Computed values

Au<sub>5</sub>AgPd<sub>2</sub>Hf<sub>4</sub> [I4mm] (I4mm order with 10% unlike pairs) was studied in MACE-MPA-0 (machine-learned potential), where its energy relative to the I4mm ordering with 40% unlike pairs equals 7.253 meV per atom.